DFT results

Within rev-vdW-DF2, RhCp(CO) adsorbed on Al/Rh-terminated RhAl(110) is found to have a shortest bond from adsorbate Rh to surface Al of 2.47 Å, a shortest bond from adsorbate Rh to surface Rh of 2.78 Å, a shortest bond from adsorbate C to surface Rh of 2.00 Å, a longest Rh-C bond length within the adsorbate of 2.30 Å, a longest C-C bond length within the adsorbate of 1.44 Å and a C-O bond length within the adsorbate of 1.18 Å.